Formula, Case, Method, Remark, Mode frequency (harmonic) [cm-1]
hexagonal lanthanum sesquioxide, "aluminum-aluminum pair (AlLa–AlLa), charge 0, Ci but nearly C2h symmetry, local vibrational mode: the 4th highest of 7", DFT-r2SCAN, "its lab check passed, but had no case like this", 686